{"compound": "YBiIrO5", "space_group": "P-1", "method": "r2SCAN+rVV10", "remark": "the magnetic order is undecided", "largest atomic moment [μB]": 0.09, "magnetisation [T]": 0.02, "size of the spin polarisation at Fermi level [%]": 35, "lead of parallel spins over the best other order [meV per magnetic atom]": 0.0}
{"compound": "Au3V2P3", "space_group": "P-62m", "method": "r2SCAN+rVV10", "formation energy [eV/atom]": -0.1}